Q: What does PBEsol ΔSCF on r²SCAN+rVV10 geometries give for a surface Zn atom (bonded to 3 O, and to O of the adsorbate; 1.2 Å below the adsorbate-free surface's top heavy atom) beside the adsorbed product of the step O-Sn(OMe)3* + H2O → O-Sn(OH)(OMe)2* + MeOH (earlier: Sn(OMe)4 monomer binds at O-H and loses OMe as MeOH) on hydroxylated w-ZnO(0001) with a bridging OH coverage of 5.6 nm⁻² (coverage 0.92 per nm²) (remark: its lab check passed, but had no case like this; the slab has an unscreened polarization field; the slab's own field lowers the top's lines by roughly 0.2 eV against the substrate's; its calibration, in a metal, may not carry over; the product may have lower forms)?
A: The Zn 2p3/2 binding energy (referenced to the vacuum level of the adsorbate-free surface, calibrated to one measured line) is 1024.31 eV.